Calculated properties

1. amorphous In-Ga mixed oxide with a molar In-to-Ga ratio of 1:2, O atom (neighbours Ga at 2.09 Å (which has 5 O), In at 2.15 Å (5 O), In at 2.18 Å (6 O), In at 2.23 Å (6 O); 2.95 Å from the defect) at interstitial H (charge -1; as H on metal; nearest metals In at 1.9 Å, In at 2.0 Å, Ga at 3.2 Å, Ga at 3.2 Å and In at 3.5 Å): LAK ΔSCF on r²SCAN geometries (remark: not checked against measurements; a learned potential made the glass; usually not the lowest form at this charge; includes a lasting rearrangement of the glass; without the cell's charged background, about 0.2 eV higher per unit of positive charge) core-level O 1s binding-energy shift (relative to its element's mean in the defect-free film) 0.02 eV
2. SiO2/Si(001) stack, O atom (bonded to 1 C at 1.42 Å and 1 Si at 1.61 Å with an angle of 121°; bonded to the added C; 3.9 Å into the amorphous SiO2 from the interface) at an O dangling bond (backed by one Si) with added CH3 (charge 0; 4.8 Å into the amorphous SiO2 from the interface) in a stack: HSE06 ΔSCF (remark: atoms' shifts narrowly missed their lab check; one small model of the interface) core-level O 1s binding-energy shift (relative to the mean line inside the amorphous SiO2 without the defect) -0.29 eV
3. a-SiO2/a-InGaZnO4 stack, O atom (bonded to 1 H at 0.96 Å, 1 Zn at 2.11 Å and 2 In at 2.16 to 2.25 Å; bonded to the added H; 2.1 Å into the amorphous InGaZnO4 from the interface) at a Ga vacancy with added 3 H (charge 0; 3.0 Å into the amorphous InGaZnO4 from the interface) in a stack: r²SCAN ΔSCF on HSE06 geometries (remark: atoms' shifts narrowly missed their lab check; one small model of the interface; includes a wider rearrangement of the stack; an unsure alignment; atoms move off their sites) core-level O 1s binding-energy shift (relative to the mean line inside the amorphous InGaZnO4 without the defect) 1.75 eV
4. m-HfO2(001) on a-SiO2, O atom (bonded to 4 Hf at 2.18 to 2.23 Å; 3.1 Å from the defect's centre; 2.6 Å into the monoclinic HfO2 from the interface) at an O vacancy (charge 0; 0.8 Å into the monoclinic HfO2 from the interface) in a stack: HSE06 ΔSCF (remark: atoms' shifts narrowly missed their lab check; one small model of the interface) core-level O 1s binding-energy shift (relative to the mean line inside the monoclinic HfO2 without the defect) 0.02 eV
5. clean monoclinic HfO2(001) surface, O atom (bonded to C, and to 2 Hf of the surface) of intact adsorbed CO2, areal coverage of 0.95 per square nanometer: HSE06 ΔSCF on r²SCAN+rVV10 geometries (remark: not checked against measurements; the surface is metastable, as it has a lower form) core-level O 1s binding-energy shift (relative to O bonded to C in gaseous CO2) -2.93 eV
6. α-cristobalite SiO2(101) with 4.9 single silanols per nm², O atom (in C7H9O3Ru; bonded to 2 O) of the adsorbed product of the step O-Ru(EtCp)* + O3 → O-Ru(EtCpO3)* (earlier: Ru(EtCp)(dmpd) binds at O-H and loses dmpd as Hdmpd; dmpd = 2,4-dimethylpentadienyl), coverage 0.61 per nm²: PBEsol ΔSCF on r²SCAN+rVV10 geometries (remark: not checked against measurements; the product may have lower forms; less sure, as electrons probably drifted into a level that the hole pulls down) core-level O 1s binding-energy shift (relative to O bonded to 2 O in gaseous O3) -7.07 eV